Calculated properties

## P42/nmc-phase ZrO2 whose cation sites are 3.12% Y and whose anion sites are 1.56% H, stress-free, one quasi-random Zr31YO63H cell
r2SCAN+rVV10 results
remark: this method missed its lab check
energy relative to the polar o-phase (Pca2_1): 24.5 meV per formula unit